First-principles data

* SiCl2N(CH3)2 adsorbed on Si-terminated Mo3Si(110): optB88-vdW//rev-vdW-DF2 (remark: the same calculation in rev-vdW-DF2 missed its lab check) formation energy (against CH4(g), NH3(g), SiH4(g), HCl(g) and H2(g)) -2.05 eV
* Mo(CO)2 on Mo(111): RPBE//rev-vdW-DF2 (remark: the same calculation in rev-vdW-DF2 missed its lab check) formation energy (against Mo(s), CH4(g), H2O(g) and H2(g)) 2.94 eV
* F_O in amorphous In-Ga-Zn-O (In:Ga:Zn = 10:1:1), O site with original O–In bond lengths of 2.11, 2.18, 2.20 and 2.44 Å, E<sub>F</sub> at the CBM, referenced to ½F<sub>2</sub> and ½O<sub>2</sub>: HISS (remark: a learned potential made the glass; not checked against measurements; one site in one model) formation energy (charge +1) -1.37 eV
* Ir vacancy in the (111) surface of fcc Ir, in a larger supercell of 150 lattice sites, no surface reconstruction: DFT-PBEsol (remark: not checked against measurements) formation energy (against the bulk) 1.95 eV
* CHC(CH)CH(ads) on hex. MoSi<sub>2</sub>(10-11) (Si-term.): r2SCAN+rVV10//rev-vdW-DF2 (remark: the same calculation in rev-vdW-DF2 missed its lab check) formation energy (against CH4(g) and H2(g)) 4.40 eV
* TiI on the Si-terminated (111) surface of C54-phase TiSi<sub>2</sub>: rev-vdW-DF2 (remark: this method missed its lab check) formation energy (against Ti(s), HI(g) and H2(g)) -2.41 eV
* H at an O vacancy site in amorphous Ga Zn oxide with Ga and Zn in the atomic ratio 1:1, site-averaged, Fermi level at the conduction band minimum (n-type limit), ½O<sub>2</sub> and ½H<sub>2</sub> references: DD-PBE0 (remark: a learned potential made the glass; not checked against measurements) formation energy (charge +1) 4.50 eV
* amorphous In-Ga-O (In:Ga = 3:1) containing one interstitial N<sub>2</sub> molecule, adjacent to a void, where the charge 0 state is an N<sub>2</sub> molecule with one N bound to In (2.41 Å) and one bound to no metal, Fermi energy at the conduction band edge, relative to gaseous N<sub>2</sub>: HISS (remark: a learned potential made the glass; not checked against measurements; without dispersion; one site in one model) formation energy (charge 0) 1.66 eV
* interstitial hydrogen near the interface between amorphous HfO<sub>2</sub> and the underlying amorphous InGa<sub>3</sub>Zn<sub>2</sub>O<sub>8</sub>, 1.2 Å from interface 2 in a-InGa<sub>3</sub>Zn<sub>2</sub>O<sub>8</sub>, bonded to 1 O for q = +1 and to 2 Zn for q = -1, E<sub>F</sub> at the VBM of a-InGa<sub>3</sub>Zn<sub>2</sub>O<sub>8</sub>, relative to H<sub>2</sub> molecules: DFT (r2SCAN) (remark: one site in one model; not checked against measurements) formation energy (charge +1) -2.26 eV
* N-for-O substitution in amorphous In-Zn oxide with 1 In to every 5 Zn, O site with original O–Zn bond lengths of 1.94, 1.96, 1.96 and 2.03 Å, E<sub>F</sub> at the CBM, referenced to ½N<sub>2</sub> and ½O<sub>2</sub>: DD-PBE0 (remark: a learned potential made the glass; not checked against measurements, and a related check on crystals missed; one site in one model) formation energy (charge +1) 6.04 eV, formation energy (charge -1) 3.80 eV
* F_O in amorphous In-Ga-Zn-O (In:Ga:Zn = 1:1:4), host O site (original neighbors: Ga 1.86 Å, Zn 2.06 Å, In 2.09 Å), Fermi level: CBM, references: 1/2 F<sub>2</sub>, 1/2 O<sub>2</sub>: HSE06 (relaxed in HSE06) (remark: a learned potential made the glass; not checked against measurements; one site in one model; may include the glass's own relaxation) formation energy (charge +1) -1.07 eV
* CH<sub>3</sub>NC(CH<sub>3</sub>)NCH on Co/Si-terminated CoSi(100): optB88-vdW//rev-vdW-DF2 (remark: the same calculation in rev-vdW-DF2 missed its lab check) formation energy (against CH4(g), NH3(g) and H2(g)) 3.62 eV
* Cl_O in amorphous In-Ga-Zn-O (In:Ga:Zn = 3:2:1), in place of an O atom that was bonded to Ga at 1.88 and 1.89 Å and In at 2.25 and 2.29 Å, Fermi level at the bottom of the conduction band, with 1/2 Cl<sub>2</sub> and 1/2 O<sub>2</sub> as references: HISS (remark: a learned potential made the glass; not checked against measurements; one site in one model) formation energy (charge +1) 3.38 eV, formation energy (charge -1) 3.17 eV
* Rh(111) with adsorbed CH<sub>3</sub>NC(CH<sub>3</sub>)(O)NCH<sub>3</sub>: RPBE//rev-vdW-DF2 (remark: the same calculation in rev-vdW-DF2 missed its lab check) formation energy (against CH4(g), NH3(g), H2O(g) and H2(g)) 7.07 eV
* Ru(tmm)(CO)2 adsorbed on Ru(0001) precovered with 9.8 O per nm², 1.02 nm² cell, tmm: trimethylenemethane: r2SCAN+rVV10//rev-vdW-DF2 (remark: the same calculation in rev-vdW-DF2 missed its lab check on clean surfaces) formation energy (against Ru(s), CH4(g), H2O(g) and H2(g)) 7.47 eV, change in adsorption energy from the clean surface (positive if weaker) 1.57 eV
* O interstitial in amorphous In-Ga-Zn-O (In:Ga:Zn = 1:1:2), at a site where it rests at charge 0 as a peroxide ion, with O bonded to Ga at 1.97 Å, Ga at 2.05 Å, and O bonded to Ga at 1.92 Å, Zn at 1.95 Å, Fermi level at the conduction band minimum, against ½O2: hybrid DFT (HSE06) (remark: a learned potential made the glass; not checked against measurements, and a related check on crystals missed; one site in one model; includes a lasting rearrangement of the glass) formation energy (charge -2) -0.71 eV
* CH3C(CH2)NC adsorbed on Ni/Si-terminated NiSi(111): rev-vdW-DF2 (remark: this method missed its lab check; the surface itself rearranges) formation energy (against CH4(g), NH3(g) and H2(g)) 3.97 eV
* amorphous In-Zn-O (In:Zn = 1:1) containing one interstitial O<sub>2</sub> molecule, at a site beside a void where it rests at charge 0 as a triplet O2 molecule, with O bonded to In at 2.60 Å, and O bonded to Zn at 2.29 Å, Zn at 2.40 Å, Fermi level at the conduction band minimum, against O2 gas: DFT (r2SCAN) (remark: a learned potential made the glass; not checked against measurements, and a related check on crystals missed; without dispersion; one site in one model; in a larger cell the conduction band may take its electrons) formation energy (charge -2) 1.01 eV
* an interstitial N2 molecule in amorphous Ga-Zn oxide (Ga:Zn = 2:1), at a site beside a void where it rests at charge 0 as an N2 molecule, with N bonded to no metal, and N bonded to Zn at 2.34 Å, Fermi level at the conduction band minimum, against N2 gas: HSE06 (relaxed in HSE06) (remark: a learned potential made the glass; not checked against measurements; without dispersion; one site in one model) formation energy (charge 0) 0.89 eV
* an O vacancy near the interface of amorphous HfO2 on amorphous InGaZn4O7, 5.1 Å into the amorphous InGaZn4O7 from interface 2, at a site bonded to 2 Ga + 2 Zn, Fermi level at the VBM of amorphous InGaZn4O7, against O2 molecules: hybrid DFT (HSE06) (remark: one site in one model; the defect moves or rebonds away from this site; not checked against measurements) formation energy (charge +1) 2.39 eV
* SiH<sub>2</sub>I adsorbate on PtSi(011) with Si termination, indexed with axes b < a < c: optB88-vdW//rev-vdW-DF2 (remark: the same calculation in rev-vdW-DF2 missed its lab check) formation energy (against SiH4(g), HI(g) and H2(g)) -1.82 eV
* F_O in amorphous In-Ga-Zn-O (In:Ga:Zn = 2:1:3), at an O site originally bonded to In at 2.05 Å, Zn at 2.16 Å, In at 2.28 Å, In at 2.29 Å, Fermi level at the conduction band minimum, against ½F2 and ½O2: HSE06 (relaxed in HSE06) (remark: a learned potential made the glass; not checked against measurements; one site in one model) formation energy (charge +1) -1.36 eV
* single water molecule incorporated molecularly or as two hydroxyl groups in melt-quenched amorphous InGaZnO<sub>4</sub> (270 K/ps), at a site beside a void where it rests at charge 0 as two hydroxyls, with O bonded to Ga at 1.88 Å, In at 2.14 Å, and O bonded to Ga at 1.90 Å, In at 2.24 Å, Fermi level at the conduction band minimum, against water vapour: hybrid DFT (HSE06) (remark: a learned potential made the glass; not checked against measurements, and a related check on crystals missed; without dispersion; one site in one model; includes a lasting rearrangement of the glass) formation energy (charge 0) -1.22 eV
* CHCHC adsorbed on the Si-terminated HfSi(210) surface (b < c < a): RPBE//rev-vdW-DF2 (remark: the same calculation in rev-vdW-DF2 missed its lab check) formation energy (against CH4(g) and H2(g)) 4.37 eV
* Rh(PF3)4 adsorbed on Si-terminated MnP-type RhSi(011) (axes b < a < c): optB88-vdW//rev-vdW-DF2 (remark: the same calculation in rev-vdW-DF2 missed its lab check; some starts fell apart, so it may be short-lived) formation energy (against Rh(s), HF(g), PH3(g) and H2(g)) -9.43 eV
* Si-site vacancy near SiO<sub>2</sub> on Si(001), model #3, 4.8 Å past interface 2 into silicon, position bonded to 4 Si, electron chemical potential at the Si VBM, atomic chemical potential from Si: DFT (r2SCAN) (remark: one site in one model; the defect moves or rebonds away from this site; not checked against measurements) formation energy (charge -1) 3.50 eV
* CH2C(O)CHC(CH2)O adsorbed on Sc/Si-terminated ScSi(010) (axes c < a < b): rev-vdW-DF2 (remark: this method missed its lab check) formation energy (against CH4(g), H2O(g) and H2(g)) 2.37 eV
* N_O in amorphous In-Ga-Zn-O (In:Ga:Zn = 1:2:1), averaged over 3 sites with the defect anion coordinated by 3 Ga and 1 Zn, E<sub>F</sub> at the CBM, referenced to ½N<sub>2</sub> and ½O<sub>2</sub>: hybrid DFT (HSE06) (remark: a learned potential made the glass; not checked against measurements, and a related check on crystals missed) formation energy (charge -1) 3.57 eV
* W(110) with adsorbed SiN(CH<sub>3</sub>)<sub>2</sub>: RPBE//rev-vdW-DF2 (remark: the same calculation in rev-vdW-DF2 missed its lab check) formation energy (against CH4(g), NH3(g), SiH4(g) and H2(g)) 0.51 eV
* CH3CCHC(CH3)O adsorbed on Si-terminated CoSi2(111): r2SCAN+rVV10//rev-vdW-DF2 (remark: the same calculation in rev-vdW-DF2 missed its lab check) formation energy (against CH4(g), H2O(g) and H2(g)) 4.82 eV
* Cl_i defect in amorphous In-Zn oxide, cation ratio In:Zn = 1:3, at a site where it rests at charge -1 as a chloride ion, with Cl bonded to Zn at 2.26 Å, Zn at 2.62 Å, Zn at 2.79 Å, In at 2.83 Å, Fermi level at the conduction band minimum, against ½Cl2: HISS (remark: a learned potential made the glass; not checked against measurements; one site in one model; includes a lasting rearrangement of the glass) formation energy (charge -1) -0.56 eV
* F_O in amorphous In-Ga-Zn-O (In:Ga:Zn = 2:2:1), host O site (original neighbors: Ga 1.83 Å, Zn 1.99 Å, In 2.18 Å), Fermi level: CBM, references: 1/2 F<sub>2</sub>, 1/2 O<sub>2</sub>: HISS (remark: a learned potential made the glass; not checked against measurements; one site in one model) formation energy (charge +1) -0.94 eV, formation energy (charge -1) 0.50 eV